First-principles data

rutile SnO2, -1.5% uniaxial strain along [001]; DFT (LDA); calculated VBM–CBM gap 1.19 eV; vs observed: SnO2 (P42/mnm): band gap 3.6 eV (n-type)
InP in P63mc, on the lattice of InAs; AM05; C44 24.81 GPa; VRH Poisson's ratio 0.175; polycrystalline longitudinal sound velocity 4.221 km s⁻¹; aggregate shear-wave velocity VS 2.648 km s⁻¹; Debye temperature from elastic constants 283.0 K; vs observed: InP (zincblende, F-43m): Poisson's ratio 0.369 (single crystal, 300 K, stress and transverse strain within {111} plane, from measured elastic constants, ultrasonic wave velocities); unstrained InP (F-43m): transverse speed of sound 3.1 km/s, Debye temperature 321 K; unstrained InP (zincblende, F-43m): longitudinal speed of sound 5.13 km/s (300 K)
Y3ScO6 in R3, -0.5% biaxial strain in the (10-10) plane; DFT-PBEsol; V/N 13.4 Å³ per atom
Ba2SnTiO6 in Amm2, +3% uniaxial strain along [010], other dimensions held; DFT-PBEsol; stress along the uniaxial loading direction (positive for tension) 6.748 GPa
rock-salt PbTe in Fm-3m, +2.4% biaxial strain in the (111) plane, other dimensions held; DFT-PBEsol; E_strain 10.91 meV/atom; mean in-plane stress σ∥ (positive = tensile) 2.163 GPa
ordered WS0.5Se1.5 in P3m1; optB88-vdW; V/N 20.7 Å³ per atom
HfPtSe4, sheet; PET-OMat-S (machine-learned potential) (remark: without LO-TO splitting); top zone-centre optical mode 220 cm-1
PbGe5 in I-4m2; DFT-r2SCAN; D_calc 6.160 g cm⁻³; average distance from each atom to its closest neighbor 2.523 Å; lattice parameter along the a axis 4.150 Å; c-axis length 17.86 Å; average Pb-site bond length (4 nearest neighbors) 2.678 Å
ordered In0.25Ga0.75P0.5Sb0.5 in Pm; MACE-MPA-0 (machine-learned potential); heat of formation -0.19 eV atom⁻¹
SrTi2HfO6 in Imm2; DFT-PBEsol; V/N 11.6 Å³ per atom
ordered Mg0.5Cd0.25Zn0.25O in Pm, +2.25% shear strain between [001] and [010]; HSE06@PBE; calculated VBM–CBM gap 2.73 eV
NaLiFe2Sb2 in P4mm; DFT-PBEsol; calculated VBM–CBM gap 0.00 eV
Cu2SnBi in P-6m2; DFT-PBE; density of electronic states g(E) within roughly 0.2 eV on either side of the Fermi level 0.395 states/eV per atom
LaPbAlNbO6 in P4_2/mmc; r²SCAN+rVV10; density of electronic states g(E) within roughly 0.4 eV on either side of the Fermi level 0.295 states/eV per atom; ΔE vs. F-43m order 9.187 meV/atom
Sr3Nb2S7 in C2/m, at 0.5 GPa; DFT-PBEsol; V/N 22.8 Å³ per atom
SnSi2O6 in C222; PBE+U; V/N 16.5 Å³ per atom